Simulation summary

- imidazole adsorbed on bare W(110), coverage 0.88 per nm², intact: rev-vdW-DF2 shortest C-W bond length between adsorbate and surface 2.17 angstrom